Computed values

1. Rh2CuNi3 [Cmmm]: r2SCAN+rVV10 DOS within ~0.2 eV of EF 1.083 states/eV per atom, spin polarization ratio near the Fermi energy -53.58 %, maximum site-projected spin moment 0.892 μ_B
2. MoTa2VC2 [#6]: GGA-PBEsol DOS within ~0.2 eV of EF 0.423 states/eV per atom, GH 140.6 GPa, E_Hill 357.9 GPa, Drude plasma energy ħω_p averaged over directions 3.866 eV, orientation-averaged ρλ product 15.06 10⁻¹⁶ Ω m², isotropic Poisson ratio (VRH) 0.273